Computed values

HfSi2O6 in C222 (-0.8% (100) biaxial strain) was studied in DFT (PBE), where its energy relative to the unstrained structure equals 1.091 meV per atom and its average of the two in-plane principal stresses (tension taken as positive) equals -1.141 GPa.
Within DFT-LDA, β-Si3N4 in P63/m (-1% strain applied along the [0001] axis) is found to have an energy relative to the unstrained structure of 1.694 meV per atom and an axial stress under uniaxial loading (tensile positive) of -5.293 GPa.
ordered Ge0.625Si0.375 in P3m1 (uniaxially strained by +1% along [11-20], zero transverse strain) was studied in PW91, where its energy relative to the unstrained structure equals 1.013 meV per atom and its axial stress under uniaxial loading (tensile positive) equals 1.437 GPa.
Y2Sc2InN5 in R3m (-2.25% uniaxial strain along [0001]) was studied in PET-OMAD-S (machine-learned potential), where its energy relative to the unstrained structure equals 6.160 meV per atom and its axial stress under uniaxial loading (tensile positive) equals -6.798 GPa.
SnSiGeO6 in P1 (+2.4% (010) biaxial strain) was studied in DFT (PBEsol), where its energy relative to the unstrained structure equals 2.284 meV per atom and its average of the two in-plane principal stresses (tension taken as positive) equals 1.251 GPa.
Co7NiSi8 in R3 (+1.5% (0001) biaxial strain) was studied in PET-OMat-S (machine-learned potential), where its energy relative to the unstrained structure equals 5.842 meV per atom and its average of the two in-plane principal stresses (tension taken as positive) equals 5.699 GPa.
Within PET-OMat-S (machine-learned potential), a sheet of NbWTe4 (+3% uniaxial strain in its plane, at right angles to a shortest lattice vector) is found to have an energy relative to the unstrained structure of 5.189 meV per atom and a 2D uniaxial stress σ (positive in tension) of 1.452 N/m.
Within BKS (force field), alpha-cristobalite SiO2 in P41212 (+1.2% uniaxial strain along [100]) is found to have an energy relative to the unstrained structure of 0.384 meV per atom and an axial stress under uniaxial loading (tensile positive) of 0.696 GPa.
In4Te2SeS in Cm (-0.75% (100) biaxial strain) was studied in DFT (PBE), where its energy relative to the unstrained structure equals 0.544 meV per atom and its average of the two in-plane principal stresses (tension taken as positive) equals -0.365 GPa.
Within EAM (force field), FePt4Co3 in P-4m2 (+0.75% (001) biaxial strain) is found to have an energy relative to the unstrained structure of 0.668 meV per atom and an average of the two in-plane principal stresses (tension taken as positive) of 1.070 GPa.
Al2NP in R3m (-3% strain applied along the [1-100] axis) was studied in PBE+D3, where its energy relative to the unstrained structure equals 5.884 meV per atom and its axial stress under uniaxial loading (tensile positive) equals -4.231 GPa.
Within PET-OMAD-S (machine-learned potential), W3Mo4 in R3m (+1.5% uniaxial strain along [0001], other dimensions held) is found to have an energy relative to the unstrained structure of 4.363 meV per atom and an axial stress under uniaxial loading (tensile positive) of 5.776 GPa.